DFT results

ferroelectric lithium tantalate, point defect Cl_i by r2SCAN meta-GGA (remark: the guest may have taken a host atom's site) => QTAIM charge of the Cl atom with the defect in the +5 charge state 1.94 e, QTAIM charge of the Cl atom with the defect in the +1 charge state 0.20 e